First-principles data

compound & system & functional & remark & result \\
\hline
N_O near the a-Al2O3/a-InGaZn4O7 interface & site in the amorphous InGaZn4O7 film, 1.0 Å off interface 1, bonds to 1 aluminum, 2 gallium and 1 zinc & HISS & one site in one model; a metastable level in HSE06; the same calculation in HSE06 missed its lab check & transition level above valence band of amorphous InGaZn4O7 (0/-1) 1.77 eV \\
C_i point defect near the interface of a-HfO2 on a-InGaZn4O7 & 1.1 Å into the amorphous InGaZn4O7 from interface 2, bonded to 3 O at charge +4, bonded to 1 In + 2 O at charge 0 & HISS & one site in one model; one charge is only metastable; includes a wider rearrangement of the stack; the defect moves or rebonds away from this site; not converged with the cell's size; its depth differs with its charge; the same calculation in HSE06 missed its lab check & transition level above valence band of amorphous InGaZn4O7 (+2/+1) 4.72 eV \\